Formula & Symmetry & Method & Formation energy from the elements [eV per atom] & observed \\
\hline
In$_2$SeS & P3m1 & r2SCAN+rVV10 & -0.5 & - \\
α-Co & P6$_3$/mmc & r2SCAN & 0.0 & Co (β, fcc, Fm-3m): formation enthalpy 0.11 kcal/mol (298 K, relative to α hexagonal Co) \\
CsNaSnO$_3$ & Cmcm & r2SCAN & -1.8 & - \\
HgLiPO4 & No. 113 & r2SCAN+rVV10 & -2.0 & - \\